Computed values

low-density amorphous InGaZnO₄ (5.24 g/cm³), Zn atom (with a share of the trapped electrons; neighbours O at 1.97, 2.09 and 2.11 Å; nearest metal Ga at 2.49 Å; 1.76 Å from the defect) at an O vacancy (charge 0; the missing O was bonded to 1 In, 1 Ga and 1 Zn; nearest metals Ga at 1.4 Å, Zn at 1.8 Å, In at 2.2 Å, Zn at 3.0 Å and In at 3.5 Å) | r2SCAN (remark: not checked against measurements; a learned potential made the glass; with the core hole its sign may differ) | initial-state chemical shift of the Zn 1s binding energy from its mean in the defect-free film: 0.48 eV | initial-state contribution to the Zn 1s binding energy shift, referenced to the same atom with no defect present: 0.72 eV